DFT results

| formula | case | method | shortest K-Mo distance [Å] | deformation energy of the sheet [eV] |
|---|---|---|---|---|
| one K atom on free-standing monolayer 1H-MoTe2 with O in place of one Te of the upper face | at the transition state for passing through | r2SCAN+rVV10 | 3.25 | 4.83 |